Calculated properties

HfHNCl adsorbed on Hf/N-terminated HfN(100) by rev-vdW-DF2 -> sum of net atomic Bader charges over the adsorbate -0.92 e, work function change upon adsorption at one adsorbate per 1.03 nm² 0.55 eV, upper end of the adsorbate's harmonic vibrational spectrum 1333 cm^-1
RuO4 adsorbed on Ru(0001) with an O precoverage of 5.9 nm⁻², periodic surface cell of 1.02 square nanometres by rev-vdW-DF2 (remark: a bond is so stretched that an adsorbate may be little more than its pieces; an adsorbed state may be short-lived; a ligand has nearly left the adsorbed molecule) -> sum of net atomic Bader charges over the adsorbate -2.01 e, work function change upon adsorption, ΔΦ 0.05 eV, upper end of the adsorbate's harmonic vibrational spectrum 680 cm^-1